Task: estimate the PET-OMat-S (machine-learned potential) result for a neutral Zr(Pd) center in ZrPdAg (space group P63/mmc) (36-atom supercell, referenced to the pure elements) (remark: doubtful: the cell's symmetry or starting geometry may have kept it from a lower structure).
Answer: E_f 2.04 eV

Q: What does HSE06 give for a neutral V(Ni) center (4-fold site) in La2Ni3AgSi4 (space group P-4m2) (30-atom supercell, referenced to the pure elements) (remark: doubtful: it includes the strain energy of another functional's geometry)?
A: The E_f is 1.23 eV.

Q: What does r2SCAN give for a neutral Sn(Te) center in Ag2ZnSnS2Te2 (space group Fmm2) (32-atom supercell, referenced to the pure elements)?
A: The E_f is 0.47 eV.

Q: What does r2SCAN give for a neutral Rh-on-Pt antisite in FeRh2Pt (space group P4/mmm) (32-atom cell, from the pure elements)?
A: The E_f is 0.43 eV.

Task: estimate the SevenNet-l3i5 (machine-learned potential) result for a neutral C vacancy (site 1 of 2) in GeSi11C2 (space group Cm) (28-atom cell, from the pure elements) (remark: doubtful: a label or description may not fit the structure that was computed).
Answer: E_f 0.44 eV

Q: What does OFR2 give for neutral antisite vanadium on the Cr sublattice (next to 8 Cr) in V3Cr5 (space group Im-3m) (32-atom cell, Cr-rich growth conditions) (remark: doubtful: it includes the strain energy of another functional's geometry)?
A: The E_f is -0.03 eV.

Q: What does PBEsol give for a neutral Ir(Ge) center in CuIrGeS4 (space group Imma) (28-atom supercell, referenced to the pure elements)?
A: The E_f is 0.37 eV.

Q: What does r2SCAN+D3(BJ) give for a neutral Hf(Ta) center in HfTaS2Te2 (space group P3m1) (24-atom supercell, referenced to the pure elements)?
A: The E_f is -1.84 eV.

Q: What does HSE06 give for a neutral V(Cu) center (site 2 of 7) in Cu14ZnGe (space group Amm2) (48-atom supercell, referenced to the pure elements) (remark: doubtful: it includes the strain energy of another functional's geometry)?
A: The E_f is 1.06 eV.

Task: estimate the PBEsol result for a neutral N(i) center in Mn4GeS8 (space group R-3m) (26-atom supercell, referenced to the pure elements) (remark: doubtful).
Answer: E_f 1.40 eV

Task: estimate the HSE06 result for a neutral I(Mg) center in Li2MgI4 (space group Cmmm) (42-atom supercell, referenced to the pure elements) (remark: doubtful: it includes the strain energy of another functional's geometry).
Answer: E_f 5.64 eV

Q: What does HSE06 give for a neutral Ge-on-Si antisite (site 1 of 5) in Sn2Si5Ge7 (space group P1) (28-atom cell, from the pure elements) (remark: doubtful: it includes the strain energy of another functional's geometry)?
A: The E_f is -0.05 eV.

Task: estimate the HSE06 result for a neutral V(Se) center (site 2 of 2) in Sn6As2Se3S (space group P-1) (36-atom supercell, referenced to the pure elements) (remark: doubtful: it includes the strain energy of another functional's geometry).
Answer: E_f 0.81 eV

Q: What does r2SCAN+SOC give for a neutral Sc vacancy (8-fold site) in Sc4IrCu2Zn (space group R-3m) (32-atom cell, from the pure elements) (remark: doubtful: it includes the strain energy of another functional's geometry)?
A: The E_f is 2.82 eV.

Task: estimate the PET-MAD-S 1.6 (machine-learned potential) result for a neutral V(W) center (site 1 of 2) in ordered W0.5Mo0.5 (space group P4/nmm) (32-atom cell, W-rich growth conditions).
Answer: E_f 3.11 eV

Q: What does LDA give for a neutral Ga(As) center (site 3 of 3) in Ga4Al2As3Sb3 (space group P3m1) (36-atom supercell, referenced to the pure elements) (remark: doubtful: it includes the strain energy of another functional's geometry)?
A: The E_f is 2.13 eV.

Q: What does PBEsol give for a neutral H(i) center in BaCaZnIn (space group F-43m) (32-atom supercell, referenced to the pure elements)?
A: The E_f is -0.32 eV.

Q: What does r2SCAN+D3(BJ)-ATM give for a neutral V(Mg) center (site 2 of 3) in ordered Mg0.375Cd0.625Te (space group Pm) (32-atom supercell, referenced to the pure elements) (remark: doubtful: it includes the strain energy of another functional's geometry)?
A: The E_f is 4.14 eV.

Q: What does HSE06 give for a neutral V(C) center (site 1 of 2) in Sc2C3N6 (space group C2/m) (33-atom supercell, referenced to the pure elements) (remark: doubtful: it includes the strain energy of another functional's geometry)?
A: The E_f is 3.02 eV.

Q: What does OFR2 give for a neutral V(Ta) center (14-fold site) in Ta3W4 (space group I4/mmm) (35-atom cell, Ta-rich growth conditions) (remark: doubtful: it includes the strain energy of another functional's geometry)?
A: The E_f is 4.35 eV.

Q: What does SevenNet-l3i5 (machine-learned potential) give for a neutral V(P) center (site 2 of 2) in In7P2Sb5 (space group Cm) (42-atom supercell, referenced to the pure elements)?
A: The E_f is 1.21 eV.

Q: What does r2SCAN give for a neutral V(La) center in a sheet of LaHI2 (64-atom supercell, referenced to the pure elements)?
A: The E_f is 10.40 eV.

Q: What does r2SCAN give for a neutral Ag-on-S antisite in AgS2 (space group Pa-3) (24-atom cell, S-rich)?
A: The E_f is 1.42 eV.

Task: estimate the PET-OMAD-S (machine-learned potential) result for a neutral In(i) center in Na3AuIn2 (space group Fd-3m) (24-atom supercell, referenced to the pure elements).
Answer: E_f 0.69 eV

Q: What does MACE-MPA-0 (machine-learned potential) give for a neutral O interstitial in Ca2YCu2 (space group P4/mbm) (30-atom cell, from the pure elements)?
A: The E_f is -5.80 eV.

Task: estimate the r2SCAN+SOC result for a neutral H(i) center in Sr3PdGa3 (space group P-1) (28-atom supercell, referenced to the pure elements) (remark: doubtful: it includes the strain energy of another functional's geometry).
Answer: E_f -0.39 eV

Q: What does optB88-vdW give for a neutral Se interstitial in TiSn2PtSe8 (space group P1) (24-atom cell, from the pure elements) (remark: doubtful: it includes the strain energy of another functional's geometry)?
A: The E_f is 1.35 eV.

Task: estimate the PBEsol result for a neutral Ta vacancy (3-fold site) in Hf2Ta2C3 (space group R3m) (28-atom cell, from the pure elements).
Answer: E_f 4.44 eV

Q: What does r2SCAN+rVV10 give for a neutral Ge(Si) center in ordered Ge0.8Si0.2 (space group I41/amd) (50-atom cell, Si-rich growth conditions)?
A: The E_f is -0.04 eV.

Q: What does HSE06 give for a neutral Na(i) center in Na2AgSbBr6 (space group R3) (30-atom supercell, referenced to the pure elements) (remark: doubtful: it includes the strain energy of another functional's geometry)?
A: The E_f is -0.52 eV.

Task: estimate the LDA result for a neutral Au vacancy (next to 6 Au, 2 Ca and 6 La) in CaLa5Au6 (space group C2/m) (24-atom cell, from the pure elements) (remark: doubtful: it includes the strain energy of another functional's geometry).
Answer: E_f 1.83 eV

Task: estimate the PET-OMat-S (machine-learned potential) result for a neutral Al(Pt) center in YPtZnAl2 (space group I4mm) (25-atom supercell, referenced to the pure elements).
Answer: E_f 1.99 eV